DFT results

T-phase (P42/nmc) HfO2 (101) film with 6 layers of metal ions and vacuum on both sides, indexed on a 3.6 × 3.6 × 5.2 Å cell, with 2 H2O taken up on each face, doped with 1 La for Hf and 1 interstitial H per 45 Å² cell, dopants in the outermost cation layer at the face with the lower vacuum level before doping; PBEsol on r²SCAN+rVV10 geometries (remark: not checked against measurements; includes the doped film's leaving its phase; sensitive to the arrangement of H); doping-induced change in the vacuum-level step (face with the higher undoped vacuum level minus face with the lower) 2.29 eV
substrate-free Hf0.5Zr0.5O2 film with a thickness of 6 cation layers, cut parallel to the (001) plane of the polar Pca21 crystal, P ∥ c, Hf/Zr layer-ordered, 1×2 supercell, passivated by 2 OH⁻ on the +P face and 2 H⁺ on the −P face, 2 In_Hf + 1 V_O per 53 Å², dopants in the top cation layer of the −P face; PBEsol on r²SCAN+rVV10 geometries (remark: not checked against measurements; includes a lasting rearrangement of the host; sensitive to the arrangement of H); doping-induced change in the vacuum level difference (positive polar surface minus negative polar surface) -0.07 eV